Calculated properties

the Ti-Pd-Cu compound TiPdCu$_2$ (space group Pmmn) (using the TiPdAu$_2$ cell parameters) was studied in DFT-PBEsol, where its λ$_e$-ph equals 0.443 and its mean free path l$_e$ of conduction electrons at room temperature equals 3.558 nm.
NaCaLaBr6 (space group P3) was studied in DFT-HSE06, where its calculated direct gap E$_g$,dir equals 5.070 eV, its G$_H$ equals 13.38 GPa, its Young's modulus (Voigt–Reuss–Hill average) equals 35.33 GPa, its single-crystal elastic constant C11 equals 46.54 GPa, its single-crystal elastic constant C12 equals 21.27 GPa and its single-crystal elastic constant C13 equals 28.65 GPa.
Zn3STeSe (space group Cc) was studied in optB86b-vdW (remark: doubtful: it includes the strain energy of another functional's geometry), where its mixing enthalpy with respect to Cc Zn$_3$SSe$_2$ and Cc Zn$_3$STe$_2$ equals 7.265 meV/atom.
the chromium germanide CrGe (space group P2$_1$3) was studied in DFT-HSE06, where its total magnetic moment per atom equals 1.73 μB per atom.
Within DFT-r2SCAN, the rubidium nickel bismuth fluoride RbNiBiF$_6$ (space group P3) (remark: without LO-TO splitting) is found to have an ω$_{max}$(Γ) of 441 cm^-1.
In$_3$Al$_2$P$_2$As$_3$ (space group R3m) ((0001) in-plane biaxial strain of +1%) was studied in DFT-HSE06, where its softest optical mode frequency at q = 0 (negative if unstable) equals 39.05 cm^-1.
Experiment gives Ca (Fm-3m) a resistivity of 3.6 μΩ cm (fcc, 295 K). fcc Ca (space group Fm-3m) was studied in DFT-PBEsol, where its intrinsic resistivity at 300 K equals 10.4 μΩ·cm.
Within DFT-HSE06, In$_5$P$_4$Sb (space group I-4m2) is found to have a calculated band gap of 0.72 eV.